Computed values

r2SCAN+rVV10 predicts that a Pca2_1 Hf₀.₅Zr₀.₅O₂ (011) slab in vacuum (8 cation layers) (polar axis c, Hf and Zr in alternate planes, with 3 × (O replaced by NH) on each face per 37 Å² cell) (remark: not checked against measurements; it may have no barrier to the lower form; only metastable) has an effective coordination number CN_eff for cation plane 7, starting from the surface with positive polarization charge of 6.7 and an effective coordination number CN_eff for cation plane 8, starting from the surface with positive polarization charge of 5.3.
r2SCAN+rVV10 gives a Pca2_1 ZrO₂ (001) slab in vacuum (8 cation layers) (polar axis c, with 1 × (OH⁻ added on the positive face and H⁺ added on the negative face) per 27 Å² cell) (remark: not checked against measurements) an effective coordination number CN_eff for cation plane 7, starting from the surface with positive polarization charge of 6.6 and an effective coordination number CN_eff for cation plane 8, starting from the surface with positive polarization charge of 5.7.
r2SCAN+rVV10 gives a free-standing (011) film of 8 cation layers cut from polar orthorhombic (Pca21) HfO2 (polar axis c, in-plane lattice relaxed, with areas as cut, with 1 × (OH⁻ added on the positive face and H⁺ added on the negative face) per 37 Å² cell) (remark: not checked against measurements) an effective coordination number CN_eff for cation plane 7, starting from the surface with positive polarization charge of 6.8 and an effective coordination number CN_eff for cation plane 8, starting from the surface with positive polarization charge of 5.3.